Ba₃AlHO₄ (Pnma) | DFT-r2SCAN (remark: without LO-TO splitting) | highest phonon wavenumber at q = 0 (without LO–TO splitting): 840 1/cm
Ba(BF₄)F (Pmn2₁), holes | HSE06 + SOC (remark: The holes are so heavy that they may hop rather than move in bands, which the calculation assumes) | maximum PF/τ at 300 K: 8.4 ×10¹⁰ W/(m K² s) | maximum PF/τ at 600 K: 6.7 ×10¹⁰ W/(m K² s) | maximum PF/τ at 900 K: 5.8 ×10¹⁰ W/(m K² s)
ordered Ba₀.₅Sr₀.₅TiO₃ (P4/mmm), electron carriers | HSE06 + SOC | Seebeck coefficient at 300 K and a carrier concentration of 1e+18 cm⁻³: -596 μV/K | Seebeck coefficient at 300 K and a carrier concentration of 1e+19 cm⁻³: -399 μV/K | Seebeck coefficient at 300 K and a carrier concentration of 1e+20 cm⁻³: -212 μV/K | Seebeck coefficient at 300 K and a carrier concentration of 1e+21 cm⁻³: -76 μV/K
Hf₂Si (I4/mcm) | DFT-r2SCAN | directionally averaged linear thermal expansion coefficient αL at 100 K: 4.3 ×10⁻⁶ K⁻¹ | directionally averaged linear thermal expansion coefficient αL at 200 K: 6.3 ×10⁻⁶ K⁻¹ | directionally averaged linear thermal expansion coefficient αL at 300 K: 6.9 ×10⁻⁶ K⁻¹ | directionally averaged linear thermal expansion coefficient αL at 400 K: 7.2 ×10⁻⁶ K⁻¹ | directionally averaged linear thermal expansion coefficient αL at 500 K: 7.3 ×10⁻⁶ K⁻¹ | directionally averaged linear thermal expansion coefficient αL at 700 K: 7.5 ×10⁻⁶ K⁻¹
Rb₃MgH₅ (I4/mcm), electron carriers | HSE06 + SOC | maximum PF/τ at 300 K: 13 ×10¹⁰ W/(m K² s) | maximum PF/τ at 600 K: 35 ×10¹⁰ W/(m K² s) | maximum PF/τ at 900 K: 58 ×10¹⁰ W/(m K² s)
chalcopyrite MgSnP₂ | r2SCAN + SOC | electrical conductivity per relaxation time σ/τ of the undoped material at 900 K: 0.00011 ×10¹⁸ per Ω m s
InSbS (Cm), electron carriers | HSE06 + SOC | peak τ-scaled power factor σS²/τ at 300 K under the constraint abs(S) ≥ 100 μV K⁻¹: 4.0 ×10¹⁰ W/(m K² s) | peak τ-scaled power factor σS²/τ at 600 K under the constraint abs(S) ≥ 100 μV K⁻¹: 21 ×10¹⁰ W/(m K² s) | peak τ-scaled power factor σS²/τ at 900 K under the constraint abs(S) ≥ 100 μV K⁻¹: 52 ×10¹⁰ W/(m K² s)
Hf₂FePtBi₂ (I4̄2d), T = 300 K | DFT-r2SCAN | phonon thermal conductivity: 6.7 W/(m K) | lattice thermal conductivity κ_pure of isotopically pure material: 6.8 W/(m K) | κ_lat (grain size 100 nm): 4.1 W/(m K) | phononic thermal diffusivity: 3.6 mm²/s | CV per unit volume: 1.89 MJ/(m³ K) | heat-capacity-weighted anharmonic linewidth (% of frequency): 0.74